DFT results

| Compound | Symmetry | Functional | Ge–neighbour distance averaged over the 8 closest atoms [Å] | Si–neighbour distance averaged over the 8 closest atoms [Å] |
|---|---|---|---|---|
| Pd4Si3Ge | Pm | GGA-PBEsol | 2.620 | 2.583 |